compound; space group; case; theory; remark; result; measured
hexagonal La2O3; P-3m1; -1% uniaxial strain along [0001]; GGA-PBE; -; "total energy per atom referenced to zero strain 0.535 meV/atom; σ_uniaxial (tensile > 0) -0.903 GPa"; -
hexagonal molybdenum monophosphide; -; at a pressure of 1.5 GPa; GGA-PBEsol; -; "(ρλ)_ab 12.39 10⁻¹⁶ Ω m²; ρ × λ parallel to the c axis 8.902 10⁻¹⁶ Ω m²"; -
hexagonal Sr3Co3Cu5Cd4 intermetallic; No. 186; -; GGA-PBE; -; net magnetic moment μ 0.2 μB/atom; -
tetragonal zirconium niobium oxide ZrNbO4; No. 123; [110], [001] shear strain component = +3.38%; GGA-PBEsol; -; "density of states within about 0.2 eV of the Fermi energy 0.719 states/eV per atom; total energy per atom referenced to zero strain 2.354 meV/atom; tangential stress 2.150 GPa"; -
orthorhombic SnGeSi2O8; No. 44; at a pressure of 5 GPa; TPSS; -; average volume per atom 9 Å³ per atom; -
trigonal S (elemental sulfur); No. 152; at a pressure of 1.5 GPa; PBE+D3; without LO-TO splitting; highest phonon wavenumber at q = 0 (without LO–TO splitting) 455 cm⁻¹; S (orthorhombic (rhombic), Fddd) at ambient pressure: highest zone-centre phonon = 477 cm⁻¹ (100 K, Raman-active Ag internal mode, Raman scattering)
GaBNSb; R3m; at 12 GPa; LAK; -; density of states within about 0.2 eV of the Fermi energy 0.095 states/eV per atom; -
hexagonal SnSi4C7; No. 174; -; GFN1-xTB (tight binding); -; electron effective mass m* 0.25 m_e; -